Computed values

When a single Mo adatom at a close-packed step, with Ni in every second site of its edge, of Mo(110) is calculated with r²SCAN+rVV10 (remark: this method missed its lab check on barriers; the adatom is metastable, as it's lower once it enters or rearranges the surface; the slab's magnetism may be an artefact; the added element's arrangement is assumed), the step-descent barrier by hopping, from the upper step edge is 0.864 eV, the Schwoebel barrier for hopping over the step edge (descent saddle less terrace saddle) is 0.786 eV, the activation energy for step descent via the exchange mechanism, starting at the upper edge is 0.304 eV and the Ehrlich–Schwoebel barrier for exchange (step-descent saddle energy minus terrace saddle energy) is 0.227 eV.